Calculated properties

Formula  Symmetry  System  Theory  Mean atomic volume [Å³ per atom]
MoSi2-type AlAu2  -  uniaxially strained by +0.8% along [110]  r²SCAN  16.4
Al4N3P  #215  -  LDA  12.4